Simulation summary

Calculations on Mn4O8Sr [No. 87] with r²SCAN yield a bulk modulus of 172 GPa.

With r²SCAN+rVV10, we obtain for In4Se5S [C2/m] a bulk modulus of 49 GPa.

With r²SCAN+U+rVV10, we obtain for CrGeO6Sb [No. 102] a bulk modulus of 239 GPa.

With r²SCAN, we obtain for Ag2LaZn3 [No. 191] a bulk modulus of 85 GPa.

With r²SCAN, we obtain for BaInPb2Zn [No. 107] a bulk modulus of 40 GPa.

Calculations on B4Co3Fe [No. 6] with PBEsol yield a bulk modulus of 325 GPa.

With r²SCAN, we obtain for Co8GaHf3 [No. 160] a bulk modulus of 178 GPa.

Calculations on Hf7O16Ti [No. 1] with r²SCAN+rVV10 yield a bulk modulus of 194 GPa.

Calculations on La4BiS3 [I4/mmm] with r²SCAN+rVV10 yield a bulk modulus of 74 GPa.

Calculations on MgNiIn [Fddd] with PBEsol yield a bulk modulus of 88 GPa.

Calculations on B2TiW [No. 38] with r²SCAN yield a bulk modulus of 295 GPa.

Calculations on Ba4Ni2Zn [No. 164] with PBEsol yield a bulk modulus of 18 GPa.